First-principles data

| formula | space group | case | theory | remark | surface energy [J/m^2] |
|---|---|---|---|---|---|
| WMo6 | C2/m | (110) surface, 12.9 Å film | DFT-PBEsol | - | 3.37 |
| L12-ordered Fe3Pt(111) surface | - | 4.2 Å thick | WC | doubtful: it includes the strain energy of another functional's geometry | 2.22 |
| NiZnAs2Te2(100) surface | Pmn21, no. 31 | 4.3 Å thick | DFT-PBE | - | 0.26 |
| Fe2Co5(100) surface | C2/m, no. 12 | 8.1 Å thick | EAM (force field) | - | 1.98 |